First-principles data

Within rev-vdW-DF2, an adatom of Cr on free-standing monolayer 2H-MoSe2 (remark: such values missed their lab check) is found to have a transition level above valence band (+1/0) of 0.75 eV, a transition level below conduction band (+1/0) of 0.74 eV and a transition level relative to the vacuum level (+1/0) of -4.78 eV. interstitial O in amorphous In-Ga-Zn oxide (In:Ga:Zn = 5:1:6) (at a site where it rests at charge 0 as a peroxide ion, with O bonded to Zn at 2.00 Å, In at 2.18 Å, and O bonded to Zn at 2.05 Å, In at 2.20 Å, In at 2.34 Å, Fermi level at the conduction band minimum, against ½O2) was studied in DD-PBE0 (remark: a learned potential made the glass; not checked against measurements, and a related check on crystals missed; one site in one model; includes a lasting rearrangement of the glass), where its formation energy (charge -2) equals -1.38 eV. an O vacancy in amorphous Ga-Zn oxide (Ga:Zn = 1:5) (28 sampled sites that can trap electrons, Fermi level at the conduction band minimum) was studied in HSE06 (relaxed in HSE06) (remark: a learned potential made the glass; not checked against measurements), where its share of sites whose stable charge is 0 equals 89 % and its share of sites whose stable charge is +2 equals 11 %. Within LAK on r2SCAN geometries, an In atom (neighbours O at 2.08, 2.12, 2.21, 2.24, 2.28 and 2.31 Å; nearest metal In at 3.17 Å; 5.89 Å from the defect) at an O vacancy holding one H (charge 0; as H on metal; the missing O was bonded to 1 In, 1 Ga and 2 Zn; nearest metals Ga at 1.8 Å, Zn at 2.1 Å, In at 2.4 Å, Zn at 2.6 Å and Ga at 2.6 Å) in melt-quenched amorphous InGaZnO4 (quench rate 270 K/ps) (remark: not checked against measurements; a learned potential made the glass; the isotropic part lacks core polarization; this form is never the stable one in HSE06) is found to have an isotropic ¹¹⁵In hyperfine coupling of 43.8 MHz, a principal ¹¹⁵In hyperfine value (smallest in size) of 42.0 MHz, a principal ¹¹⁵In hyperfine value (middle in size) of 42.4 MHz and a principal ¹¹⁵In hyperfine value (largest in size) of 47.0 MHz.